RaSiCl6 (R-3) by PET-MAD-S 1.6 (machine-learned potential) -> lowest optical phonon at the zone centre (negative if imaginary) 35.14 cm⁻¹
Cs2TaOBr5 (I4mm) by MACE-MPA-0 (machine-learned potential) -> lowest optical phonon at the zone centre (negative if imaginary) -30.60 cm⁻¹